Formula	Space group	Case	Theory	Result
orthorhombic Cu2NbTi	Pmm2	-	PBEsol	density of states within about 0.2 eV of the Fermi level 0.729 states/eV per atom; mean Fermi velocity 3.765 10⁵ m/s
AgCuAl	Imm2	at 3 GPa	PBEsol	density of states within about 0.2 eV of the Fermi level 0.220 states/eV per atom; mean Fermi velocity 11.06 10⁵ m/s
cubic perovskite lanthanum aluminate	-	[110] axis strained uniaxially by -3%	PBE+D3(BJ)	energy relative to the unstrained cell 11.65 meV/atom; uniaxial stress, positive in tension -11.67 GPa
orthorhombic NbSiO4	Cmmm	P = 6 GPa	PBE	lattice constant a 6.532 Å; lattice constant b 6.417 Å; lattice constant c 2.766 Å; density 5.300 g/cm³; mean distance to the nearest neighbour 1.824 Å; mean distance from the Nb site to its 6 nearest neighbours 2.039 Å